Calculated properties

Within DFT (PBEsol), CuPt-ordered InSb0.5As0.5 is found to have a lattice parameter along the a axis of 4.462 Å, a c of 21.87 Å, a crystallographic density Dx of 5.633 g/cm3, an average distance from each atom to its closest neighbor of 2.686 Å and a shortest interatomic distance of 2.636 Å.

Within DFT (LDA), N_O in tetragonal rutile vanadium dioxide (1 in 16) is found to have a lattice parameter along the a axis of 4.530 Å, a c of 2.738 Å, a doped-site bond distance d_avg, averaged over the 3 nearest neighbours of 1.839 Å and a per-atom volume change ΔV/V0 of 0.371 %.